Crystal & Case & Theory & Remark & Specific resistance [fΩ m²] & 1 − T̄ (T̄ = mean electron transmission probability) [%] & Landauer–Büttiker conductance per unit area [×10¹⁵ S/m²] \\
\hline
Mo-terminated A15 Mo3Si(001) / 2.8 O atoms per nm² / Mo2Si-terminated A15 Mo3Si(001) junction & listed from the bottom up, close-packed rows parallel & LAK + Landauer transport & the same calculation in r2SCAN missed its lab check on sharp joins of pure metals; an idealized interface & 0.646 & 34.6 & 0.5354 \\